crystal	system	method	remark	result
amorphous Ga$_2$O$_3$ (a-Ga$_2$O$_3$)	Ga atom (bonded to 5 O; 3.57 Å from the defect) at an O vacancy holding one H (charge +1; as H on metal; the missing O was bonded to 3 Ga; nearest metals Ga at 1.6 Å, Ga at 2.8 Å, Ga at 3.0 Å, Ga at 3.1 Å and Ga at 3.3 Å)	HSE06 on r2SCAN geometries	such values missed their lab check; a learned potential made the glass	⁷¹Ga C_Q 11.1 MHz
amorphous oxide of In and Ga in the atomic ratio 1:5	Ga atom (bonded to 4 O; 3.66 Å from the defect) at an O vacancy (charge +2; the missing O was bonded to 3 Ga; nearest metals Ga at 1.6 Å, Ga at 2.4 Å, Ga at 3.1 Å, In at 3.3 Å and Ga at 3.6 Å)	DFT-r2SCAN	such values missed their lab check; a learned potential made the glass; includes a lasting rearrangement of the glass; the sign means little, as η is near 1	⁷¹Ga C_Q -13.9 MHz; EFG asymmetry parameter η 0.95
amorphous Ga-Zn oxide (Ga:Zn = 5:1)	Ga atom (bonded to 4 O; 3.14 Å from the defect) at an O vacancy (charge 0; the missing O was bonded to 3 Ga; nearest metals Ga at 1.5 Å, Ga at 1.6 Å, Ga at 2.2 Å, Ga at 3.1 Å and Zn at 3.5 Å)	DFT-r2SCAN	such values missed their lab check; a learned potential made the glass	⁷¹Ga C_Q 9.7 MHz; EFG asymmetry parameter η 0.62
amorphous Ga-Zn oxide (Ga:Zn = 2:1)	Ga atom (bonded to 5 O; to 4 O without the defect; 3.35 Å from the defect) at interstitial H (charge -1; as H on metal; nearest metals Ga at 1.6 Å, Zn at 1.8 Å, Zn at 3.0 Å, Ga at 3.4 Å and Ga at 3.4 Å)	DFT-r2SCAN	such values missed their lab check; a learned potential made the glass; usually not the lowest form at this charge	⁷¹Ga C_Q 12.0 MHz; EFG asymmetry parameter η 0.15
amorphous oxide of In and Ga in the atomic ratio 1:2	Ga atom (bonded to 4 O; 3.63 Å from the defect) at interstitial H (charge -1; as a hydroxyl; nearest metals Ga at 2.4 Å, In at 2.7 Å, Ga at 2.8 Å, Ga at 3.1 Å and Ga at 3.2 Å)	LAK on r2SCAN geometries	such values missed their lab check; a learned potential made the glass; metals trap two of the electrons, and in HSE06 such forms are almost never as stable as charge +1; includes a lasting rearrangement of the glass	⁷¹Ga C_Q -19.9 MHz
amorphous 1:4:1 indium-gallium-zinc oxide	Ga atom (bonded to 6 O; 3.47 Å from the defect) at interstitial H (charge +1; as a hydroxyl; nearest metals Ga at 2.3 Å, In at 2.8 Å, Ga at 3.0 Å, Zn at 3.1 Å and Ga at 3.2 Å)	LAK on r2SCAN geometries	such values missed their lab check; a learned potential made the glass; includes a lasting rearrangement of the glass; the sign means little, as η is near 1	⁷¹Ga C_Q -17.9 MHz
amorphous Ga-Zn oxide (Ga:Zn = 1:1)	Ga atom (bonded to 4 O; 1.63 Å from the defect) at an O vacancy (charge +2; the missing O was bonded to 2 Ga and 1 Zn; nearest metals Ga at 1.6 Å, Ga at 2.0 Å, Zn at 2.0 Å, Zn at 3.0 Å and Zn at 3.4 Å)	DFT-r2SCAN	such values missed their lab check; a learned potential made the glass; includes a lasting rearrangement of the glass	⁷¹Ga C_Q 15.8 MHz; EFG asymmetry parameter η 0.28